## RuSi (space group Pm-3m), Ar trapped at a vacancy of Ru, Ar next to 8 Si and 6 Ru
r²SCAN+rVV10 on rescaled r²SCAN geometries results
remark: not checked against measurements; the small cell strains the interstitial, raising its energy
interstitial Ar–vacancy binding energy without zero-point correction (positive = attractive): 4.82 eV
Ar–vacancy binding energy (relative to interstitial Ar, positive for attraction, with r2SCAN ZPE correction): 4.83 eV

## tetragonal titanium nitride (Ti2N) (space group P42/mnm, #136), argon trapped by the nitrogen vacancy, argon with 6 Ti in its first coordination shell
RPBE on rescaled r²SCAN geometries results
remark: not checked against measurements
interstitial Ar–vacancy binding energy without zero-point correction (positive = attractive): 1.02 eV
Ar–vacancy binding energy (relative to interstitial Ar, positive for attraction, with r2SCAN ZPE correction): 1.02 eV